Computed values

Within GGA-PBEsol, Mo10NbTa3Ti2 [Pmmm, No. 47] is found to have an electronic density of states near the Fermi level (within about 0.4 eV) of 0.790 states/eV per atom and an excess enthalpy over a mechanical mixture of I4/mmm TiTa2Mo5 and I4/mmm TiNb2Mo5 of -0.253 meV per atom. Within PBE0@PBE, SbInSeTe2 [R3m] is found to have a calculated energy gap of 0.91 eV.